DFT results

r2SCAN meta-GGA run on GaCuZr (P63/mmc, hexagonal) finished: N(E_F) = 0.21 per eV per atom
r2SCAN meta-GGA run on InRu5Hf2B2 (P4/mbm, tetragonal) finished: atomic volume = 13.8 Å³ per atom
r2SCAN meta-GGA run on CrBaSeO6 (C2, monoclinic) finished: elastic constant C11 = 245 GPa, elastic constant C12 = 100 GPa, elastic constant C13 = 56.9 GPa, elastic constant C22 = 223 GPa, elastic constant C23 = 52.9 GPa, elastic constant C33 = 141 GPa
r2SCAN meta-GGA run on Sc2TaPt9 (P4/mmm) finished: average volume of scandium atoms by Bader partitioning = 9.2 Å3, average volume of tantalum atoms by Bader partitioning = 11.6 Å3, average volume of platinum atoms by Bader partitioning = 17.6 Å3
r2SCAN+U run on MnNiZnO4 (P4122, tetragonal) finished: magnetization M = 0.14 μB per atom; vs lab value: MnNiZnO4 (spinel, Fd-3m): saturation moment per atom = 0.124 μB
r2SCAN+rVV10 run on Ca6Te5Se (C2/m, monoclinic) finished: K/G = 1.51, longitudinal sound velocity = 4.36 km/s, shear sound velocity = 2.59 km/s, mean sound speed = 2.87 km/s, Debye temperature T_D = 272 K, minimum lattice thermal conductivity = 0.54 W/m-K
r2SCAN+rVV10 run on MnRb2SiS4 (Fddd, orthorhombic) finished: electron effective mass along b = 6.8 m0, effective electron mass in the a direction = 9.1 m0, electron mass parallel to the c-axis = 16 m0
HSE06 hybrid DFT run on V2O3 (P-1, triclinic) finished: calculated band-gap energy = 2.62 eV; vs lab value: V2O3 (phase not stated): band gap = 0.6 eV (approximate, insulating phase below about 150 K)
HSE06 hybrid DFT run on Mo3NaO8 (C2/m, monoclinic) finished: maximum absolute local magnetic moment on Mo (atomic-sphere integration) = 1.63 Bohr magnetons
r2SCAN meta-GGA run on NiGa5 (I4/mcm) finished: σ_abs/V for a small spherical nanoparticle in water at λ = 400–700 nm = 6.9 μm²/μm³, σ_abs/V for a small spherical nanoparticle in water at λ = 700–1350 nm = 2.1 μm²/μm³
r2SCAN+rVV10 run on C11H15ClN2O3S (P-1, triclinic) finished: energy separation ΔE to the next valence band = 0.00 eV
r2SCAN meta-GGA run on VPd2Au5 (Pbam) finished: average volume of vanadium atoms by Bader partitioning = 10.5 Å3, average volume of palladium atoms by Bader partitioning = 15.8 Å3, average volume of gold atoms by Bader partitioning = 18.0 Å3